First-principles data

reaction CH3OH* → CH3* + OH* on Mo(110) precovered with 1.1 PhMe per nm², 1.75 nm² cell / optB88-vdW//rev-vdW-DF2 (remark: the same calculation in rev-vdW-DF2 missed its lab check on clean surfaces' barriers) / energy barrier for the surface reaction from the adsorbed initial state 0.89 eV / Ea,rev (from separately adsorbed products) 2.79 eV
the reaction CH2CHCHC* → CHCHCHC* + H* on Ni/Si-terminated NiSi(010) (axes b < a < c) / r2SCAN+rVV10//rev-vdW-DF2 (remark: the same calculation in rev-vdW-DF2 missed its lab check) / energy barrier for the surface reaction from the adsorbed initial state 0.93 eV